DFT results

| compound | case | functional | remark | quadrupole coupling C_Q of ¹⁷O [MHz] |
|---|---|---|---|---|
| amorphous InGaZnO4 of low density (4.75 g/cm³) | O atom (bonded to 1 In and 3 Zn; 3.04 Å from the defect) at interstitial H (charge -1; as H on metal; nearest metals Zn at 1.7 Å, In at 2.1 Å, Zn at 2.9 Å, In at 2.9 Å and Ga at 3.3 Å) | LAK on r²SCAN geometries | such values missed their lab check; a learned potential made the glass; usually not the lowest form at this charge | 3.61 |